r²SCAN gives solute Os atoms in MoP in P-6m2 (chemical-potential range limited by precipitation of the pure elements or by vacancies forming spontaneously, without other compounds as competing phases) (remark: this method missed its lab check; this route is in doubt) a Q (V_Mo mechanism, equilibrium, Mo-rich, from the most stable site) of 6.03 eV, an equilibrium Ea for P-vacancy-assisted diffusion from the ground-state site, Mo-rich of 5.22 eV, an equilibrium Ea for Mo-vacancy-assisted diffusion from the ground-state site, P-rich of 4.62 eV and a Q (V_P mechanism, equilibrium, P-rich, from the most stable site) of 9.46 eV.